Computed values

Compound & Case & Theory & Remark & Log10 of the uptake rate on Mo(110) over that on Si3N4 (150 °C) & Log10 of the uptake rate on Mo(110) over that on Si3N4 (250 °C) & Log10 of the uptake rate on Mo(110) over that on Si3N4 (350 °C) \\
\hline
bare Mo(110) versus amorphous Si$_{3}$N$_{4}$ with 4.3 NH$_{2}$ and 4.3 NH per nm² & initial uptake of Mo(CO)6 after the inhibitor bis(dimethylamino)dimethylsilane (100 Pa; a full layer wherever it stays), precursor at 10 Pa & transition-state theory on optB88-vdW//r2SCAN+rVV10 (no better than guessing on published processes) & r2SCAN+rVV10 missed its lab check on sticking probabilities; first steps on ideal surfaces, not a film's selectivity; one patch of a glass that a learned potential made; the slab has a lower form; this approach missed its lab check on selectivity; uptake on Mo(110) is rough & 2.0 & 1.4 & 0.9 \\